As2 Fe1 Ta1 (Pnma) by r²SCAN+rVV10 => maximum local moment m_max 2.45 Bohr magnetons, magnetization 0.42 T, spin polarization ratio at the Fermi energy (absolute value) 5 %, energy by which FM order is favored over the best competing order 18 meV per magnetic atom
Zn7FeScO10 (R3m) by r²SCAN+U => maximum local moment m_max 3.77 Bohr magnetons, magnetization 0.00 T, energy by which FM order is favored over the best competing order -238 meV per magnetic atom
Hf3W6Si10O35 (C2) by r²SCAN+U (remark: the magnetic order is undecided) => maximum local moment m_max 1.52 Bohr magnetons, magnetization 0.11 T, energy by which FM order is favored over the best competing order -16 meV per magnetic atom
Mn5 O8 Zn3 (P6₃mc) by r²SCAN+U => maximum local moment m_max 4.02 Bohr magnetons, magnetization 0.00 T, energy by which FM order is favored over the best competing order -96 meV per magnetic atom
Ni6AlSi (Fm-3m) by r2SCAN => maximum local moment m_max 0.25 Bohr magnetons, magnetization 0.16 T, spin polarization ratio at the Fermi energy (absolute value) 67 %, energy by which FM order is favored over the best competing order 9 meV per magnetic atom
Mo2 O7 Sn1 (Cmmm) by r²SCAN+rVV10 (remark: the magnetic order is undecided) => maximum local moment m_max 0.05 Bohr magnetons, magnetization 0.02 T, spin polarization ratio at the Fermi energy (absolute value) 8 %, energy by which FM order is favored over the best competing order 0.0 meV per magnetic atom
Ba1 F6 Sr1 Ti1 (P3m1) by r²SCAN+U (remark: the magnetic order is undecided) => maximum local moment m_max 1.45 Bohr magnetons, magnetization 0.16 T, energy by which FM order is favored over the best competing order 0.0 meV per magnetic atom
V5Mn2Zn3 (Pmm2) by r2SCAN (remark: the magnetic order is undecided) => maximum local moment m_max 2.97 Bohr magnetons, magnetization 0.04 T, spin polarization ratio at the Fermi energy (absolute value) 5 %
F7 Pd1 Sc1 Zn1 (C222₁) by r2SCAN => maximum local moment m_max 1.39 Bohr magnetons, magnetization 0.00 T, energy by which FM order is favored over the best competing order -24 meV per magnetic atom
Co3 Ge3 Zr1 (Cmmm) by r2SCAN => maximum local moment m_max 0.36 Bohr magnetons, magnetization 0.02 T, spin polarization ratio at the Fermi energy (absolute value) 1 %
C2 Mn1 O6 Sr1 (P2₁) by r²SCAN+U => maximum local moment m_max 4.32 Bohr magnetons, magnetization 0.00 T, energy by which FM order is favored over the best competing order -7 meV per magnetic atom
Co2 Nb1 (I4/mmm) by r²SCAN+rVV10 => maximum local moment m_max 1.69 Bohr magnetons, magnetization 0.00 T, spin polarization ratio at the Fermi energy (absolute value) 0.00 %, energy by which FM order is favored over the best competing order -8 meV per magnetic atom
Al1 Fe6 Ni2 (R3̄) by r2SCAN => maximum local moment m_max 2.73 Bohr magnetons, magnetization 1.91 T, spin polarization ratio at the Fermi energy (absolute value) 58 %, energy by which FM order is favored over the best competing order 117 meV per magnetic atom
Co2RuIr (I-4m2) by r2SCAN => maximum local moment m_max 1.86 Bohr magnetons, magnetization 0.96 T, spin polarization ratio at the Fermi energy (absolute value) 18 %, energy by which FM order is favored over the best competing order 25 meV per magnetic atom
Fe2SBr2 (C2) by r²SCAN+rVV10 => maximum local moment m_max 3.22 Bohr magnetons, magnetization 0.00 T, energy by which FM order is favored over the best competing order -162 meV per magnetic atom
Ag4 Ni1 Pa1 (C2) by r2SCAN (remark: the magnetic order is undecided) => maximum local moment m_max 0.22 Bohr magnetons, magnetization 0.01 T, spin polarization ratio at the Fermi energy (absolute value) 4 %, energy by which FM order is favored over the best competing order 0.0 meV per magnetic atom
CoMoF7 (Cmmm) by r²SCAN+U+rVV10 => maximum local moment m_max 3.04 Bohr magnetons, magnetization 0.00 T, energy by which FM order is favored over the best competing order -96 meV per magnetic atom
Au1 Ba2 F3 Mn1 Te2 (P3̄m1) by r²SCAN+rVV10 => maximum local moment m_max 4.31 Bohr magnetons, magnetization 0.00 T, energy by which FM order is favored over the best competing order -200.1 meV per magnetic atom
Fe2 Pd1 S4 (Fd3̄m) by r²SCAN+rVV10 => maximum local moment m_max 2.04 Bohr magnetons, magnetization 0.03 T, spin polarization ratio at the Fermi energy (absolute value) 5 %, energy by which FM order is favored over the best competing order -24.7 meV per magnetic atom
K3 Mg3 Mn2 P8 Sb1 Zn7 (Cm) by r2SCAN => maximum local moment m_max 3.99 Bohr magnetons, magnetization 0.00 T, energy by which FM order is favored over the best competing order -120 meV per magnetic atom
Ca1 Co2 Mg1 N2 (P4̄m2) by r2SCAN => maximum local moment m_max 1.38 Bohr magnetons, magnetization 0.00 T, spin polarization ratio at the Fermi energy (absolute value) 0.00 %, energy by which FM order is favored over the best competing order -184.6 meV per magnetic atom
Ba1 Fe2 N2 (Ibam) by r2SCAN => maximum local moment m_max 2.54 Bohr magnetons, magnetization 0.00 T
Rh1 S3 Ti1 (P2₁/c) by r²SCAN+rVV10 => maximum local moment m_max 0.33 Bohr magnetons, magnetization 0.00 T, spin polarization ratio at the Fermi energy (absolute value) 0.00 %, energy by which FM order is favored over the best competing order -7 meV per magnetic atom
Co3Ni4Cu (P4/mmm) by r2SCAN (remark: the magnetic order is undecided) => maximum local moment m_max 2.00 Bohr magnetons, magnetization 1.11 T, spin polarization ratio at the Fermi energy (absolute value) 61 %, energy by which FM order is favored over the best competing order 4 meV per magnetic atom
Cu1 Fe1 In1 O4 (P2₁/m) by r²SCAN+U => maximum local moment m_max 3.78 Bohr magnetons, magnetization 0.00 T, energy by which FM order is favored over the best competing order -73.8 meV per magnetic atom
Cr8 Fe1 Si3 (P4₂/mmc) by r2SCAN => maximum local moment m_max 2.09 Bohr magnetons, magnetization 0.16 T, spin polarization ratio at the Fermi energy (absolute value) 7 %, energy by which FM order is favored over the best competing order 9 meV per magnetic atom
Fe2 Li1 O6 Sb1 (Cmc2₁) by r²SCAN+U => maximum local moment m_max 3.94 Bohr magnetons, magnetization 0.00 T, energy by which FM order is favored over the best competing order -20 meV per magnetic atom
Al1 Fe6 Ge1 (P4/mmm) by r2SCAN => maximum local moment m_max 2.65 Bohr magnetons, magnetization 1.77 T, spin polarization ratio at the Fermi energy (absolute value) 26 %, energy by which FM order is favored over the best competing order 115 meV per magnetic atom
Cr2CAs (R-3m) by r2SCAN => maximum local moment m_max 2.06 Bohr magnetons, magnetization 0.00 T, spin polarization ratio at the Fermi energy (absolute value) 0.00 %, energy by which FM order is favored over the best competing order -125 meV per magnetic atom
As1 Co5 O8 (C2/m) by r²SCAN+U => maximum local moment m_max 2.88 Bohr magnetons, magnetization 0.00 T
Fe1 Pb2 Sb1 (C2/m) by r²SCAN+rVV10 (remark: the magnetic order is undecided) => maximum local moment m_max 2.95 Bohr magnetons, magnetization 0.29 T, spin polarization ratio at the Fermi energy (absolute value) 22 %
Li3Co2Pt7Ga4 (P4/nmm) by PBEsol (remark: the magnetic order is undecided) => maximum local moment m_max 1.67 Bohr magnetons, magnetization 0.00 T, spin polarization ratio at the Fermi energy (absolute value) 0.00 %, energy by which FM order is favored over the best competing order -3 meV per magnetic atom